cubic copper(I) iodide (110) on a cubic carbon (110) substrate; r2SCAN+rVV10; minimum atom–atom distance between film and substrate 2.08 Å
a-SiO₂/(In,Ti)Ox/a-HfO₂ (In:Ti = 50:50 in the interlayer); r2SCAN (remark: a learned potential made the glass); shift in threshold voltage -0.048 V; extra thickness 2.43 Å; excess energy per cation over the crystalline oxide 0.275 eV
vertical ZrSeS/HfSeS heterostructure of monolayers; r2SCAN+rVV10; adhesion energy 13.5 meV Å⁻²; interfacial distance 3.30 Å; interfacial dipole 0.0250 eV
cubic manganese sulfide (100) covered by monoclinic SrBi₂O₄ (100); r2SCAN+rVV10 with HSE06 band edges; VBO (film − the substrate) -1.17 eV; CBO (film − the substrate) -0.461 eV